First-principles data

According to DFT-PBEsol, Ba1 O6 Sr1 Ti2 (space group P4/mmm) (-1% strain applied along the [001] axis) has a theoretical band gap of 1.80 eV. In experiments on Ba0.5Sr0.5TiO3 (alloy, Pm-3m), the optical gap is 3.96 eV (film).